First-principles data

[PET-OMAD-S (machine-learned potential)] LuInSn (space group Imma): bulk modulus = 66 GPa
[SevenNet-l3i5 (machine-learned potential)] ordered Hf₀.₂₅Ti₀.₇₅O₂ (space group Cmmm), -0.5% biaxial strain parallel to (001): volume per atom = 11 Å3/atom
[DFT-LDA] carborundum (space group P3m1): electronic density of states near the Fermi level (within about 0.4 eV) = 0.219 states/eV per atom
[SevenNet-l3i5+D3(BJ) (machine-learned potential)] Sr2TiZrO6 (space group I4/m): formation energy per atom = -3.3 eV per atom
[rigid-ion Morse (force field)] BaAl₂TiO₆ (space group P4/mmm): elastic tensor component C11 = 176.0 GPa, elastic tensor component C12 = 243.8 GPa, elastic tensor component C13 = 128.2 GPa, elastic tensor component C33 = 298.8 GPa, elastic tensor component C44 = 6.21 GPa
[GGA-PBE] AuAgGa4 (space group Pmn21), +1.6% biaxial strain in the (010) plane: calculated bandgap energy = 0.0 eV
[GGA-PBE] BaCrSb₂ (space group I4/mmm), pressurized to 2 GPa: electronic density of states near the Fermi level (within about 0.2 eV) = 0.731 states/eV per atom, max. atomic spin moment m_s = 3.194 μB
[PW91] CdZnO2 (space group P3m1), -2.25% biaxial strain in the (0001) plane (remark: doubtful: the gap is so narrow that the bands may be crossed or inverted): calculated smallest direct gap = 0.021 eV